Calculated properties

- PtScTe (space group P4/nmm): r²SCAN+rVV10 total magnetic moment per atom 0.00 μB per atom
- Lu$_3$SnSe$_2$ (space group Immm): r²SCAN total magnetic moment per atom 0.00 μB per atom
- Zn3(PO4)2 (space group C2): HSE06 total magnetic moment per atom 0.00 μB per atom
- RbGdHf$_2$O$_6$ (space group Cmc2$_1$): r²SCAN total magnetic moment per atom 0.00 μB per atom
- MgMo$_2$(OH)Te$_4$Br (space group P3m1): HSE06+D3 total magnetic moment per atom 0.00 μB per atom
- Hf$_4$NbPtBi$_2$ (space group I4/mcm): r²SCAN (remark: the magnetic order is undecided) total magnetic moment per atom 0.10 μB per atom
- BeSiO$_3$ (space group Cc): r²SCAN total magnetic moment per atom 0.00 μB per atom
- C14 TmOs$_2$: r²SCAN (remark: 4f moments left out) total magnetic moment per atom 0.00 μB per atom